Simulation summary

Within rev-vdW-DF2 on r2SCAN+rVV10 geometries, Mo single atom on a free-standing 1H-MoS₂ monolayer with a single O-for-S substitution in the top S layer (remark: not checked against measurements; a trap on the path costs more to leave; from below, a trap on the path costs more to leave; assumes that the spin changes freely) is found to have a ΔE‡ for downward passage through the sheet, relative to the landing site on the upper face of 1.89 eV and a penetration barrier from below, relative to the landing site of 1.84 eV.

The reaction SiCl3CH3(g) → SiCl2CH3* + Cl* (dissociative adsorption) at two neighbouring top atoms (bare C and bare C) on otherwise H-passivated 4H-SiC(000-1) (0.98 nm² slab cell) was studied in r2SCAN+rVV10 (remark: not checked against measurements), where its adsorption energy prior to reaction, negative for binding equals -0.43 eV and its reaction energy with the separated reactants as the zero of energy, to the product equals -2.37 eV.

Within r2SCAN+rVV10, the reaction O-H* + InMe3 → O-InMe2* + CH4 (first ligand exchange) on a-SiO₂ at a surface coverage of 4.1 OH/nm² (periodic cell with a 1.45 nm² cross section) (remark: one patch of a glass that a learned potential made) is found to have a position of the slab's highest filled level on the vacuum scale following the reaction and release of any volatile product of -6.94 eV, a vacuum-aligned lowest empty level of the slab after reaction and purge of any gaseous product of -1.70 eV and a reaction-induced change in the cell's outward surface dipole, with any gaseous byproduct removed, relative to the surface before the step of 0.22 e Å.

C14 Laves phase Re₂Sc (r2SCAN-relaxed structure) was studied in r2SCAN + spin-orbit coupling + Boltzmann transport with a constant mean free path (remark: not checked against measurements), where its three-axis average of the transverse orbital MR at a field-mean free path product of 100 T nm equals 1.3 %, its three-axis average of the transverse orbital MR at a field-mean free path product of 1000 T nm equals 37 %, its three-axis-averaged longitudinal orbital magnetoresistance at Bλ = 100 T·nm equals 0.34 % and its three-axis-averaged longitudinal orbital magnetoresistance at Bλ = 1000 T·nm equals 8.0 %.

Within ωB97M-V/SMD//B3LYP-D4, aqueous Ge–H oxidation of GeH₃-H with peracetic acid as the oxidant (3 extra explicit waters, c(etchant) = 1 mol/L, oxidation in one step) (remark: this method missed its lab check; probably too high, as this functional overestimates saddles with a long O-O bond) is found to have a G(TS) − G(separated reactants) at 25 °C for forming Ge-O and H-O while breaking Ge-H and O-O of 136.0 kJ mol⁻¹.

Within HSE06, As on F's site in α-AlF3 in R-3c is found to have a ZPL for capture of a valence-band hole (initial charge state 0) of 5.38 eV, a Franck–Condon shift for hole capture at charge 0 of 1.53 eV, an average phonon energy for hole capture in charge state 0 of 64 meV, a lower bound on the Huang–Rhys factor S for hole capture in charge state 0 of 23.9, a classical activation barrier to radiationless hole capture at a centre of charge 0 of 2.42 eV and a free-to-bound emission peak (radiative hole capture, initial q = 0) of 3.85 eV.

The reaction Hf(NEtMe)4 → Hf(NEtMe)3* + NEtMe* (Hf(NEtMe)4 = tetrakis(ethylmethylamido)hafnium) on ruthenium (0001) surface with an ordered (2×2) oxygen adlayer in hcp hollows at 1/4 monolayer coverage (lateral cell area: 1.01 nm²) was studied in RPBE//r2SCAN+rVV10 (remark: not checked against measurements), where its ΔE, separated reactants → adsorbed products, annealed surface equals 1.42 eV.

Within r²SCAN, an O atom (bonded to 4 In; 3.77 Å from the defect) at an O vacancy holding two H (charge +2; as one H on metal and a hydroxyl; the missing O was bonded to 4 In; nearest metals In at 1.9 Å, In at 2.2 Å, In at 2.3 Å, In at 2.5 Å and In at 3.7 Å) in In₂O₃ with an amorphous structure (remark: such values missed their lab check; a learned potential made the glass) is found to have a ¹⁷O quadrupole coupling C_Q (eQV_zz/h) of -2.98 MHz and an asymmetry parameter η of the electric field gradient tensor of 0.53.